Computed values

| formula | symmetry | method | result |
|---|---|---|---|
| Li2MnCrO4 | C2/c | r2SCAN | maximum local moment m_max 3.22 μ_B; magnetisation μ0M 0.00 T; energy advantage of parallel spin alignment over the best alternative arrangement -69 meV per magnetic atom |
| B1 manganese(II) oxide | - | HSE06 | magnetization M 0.0 Bohr magnetons per atom |